compound	space group	case	functional	remark	planar fault energy [mJ/m²]
AlSb	F-43m	coherent twin boundary on (111), a rotation twin	PBEsol on r2SCAN geometries	not checked against measurements	9.2